First-principles data

compound; system; theory; remark; result
the reaction CHC(CF3)O* → CF3CO* + CH* on Ir(211); -; optB88-vdW//rev-vdW-DF2; the same calculation in rev-vdW-DF2 missed its lab check; activation barrier relative to the adsorbed reactant 0.96 eV
reaction cyclo[C(CH2CH3)CH2CH2CHCH]* → EtCpH* + H* on Si-terminated NiSi2(111); EtCpH: 1-ethylcyclopentadiene; rev-vdW-DF2; the barrier may be too low, as DFT didn't follow the whole path; "dTS(C-H), breaking bond 2.02 Å; magnitude of the imaginary vibrational wavenumber at the saddle point, slab kept rigid 63 cm⁻¹; Q_ads^TS (Bader, net) -0.88 e; E_ZPE(TS) − E_ZPE(IS) -0.17 eV"
rutile-phase TiO2 with 1 substitutional Ge on the Ti sublattice per 16-formula-unit supercell; stress-free, space group Fmmm; HSE06 on r²SCAN+rVV10 geometries; not checked against measurements; calculated band gap 3.33 eV
molybdenum atom replacing rhodium at the Σ3 [1-10](112) symmetric tilt grain boundary in RhAl of CsCl type; one solute atom per 0.87 nm²; DFT-r2SCAN; not checked against measurements; "change in ideal work of separation per segregant atom, Rice-Wang thermodynamic model, segregant remaining at its as-fractured site (negative if embrittling) 0.89 eV; ΔW_sep per unit area, no solute redistribution after cleavage 0.16 J/m^2; surface binding energy of the solute with respect to a substitutional site in bulk RhAl, solute left in place on cleavage, negative for binding 0.63 eV"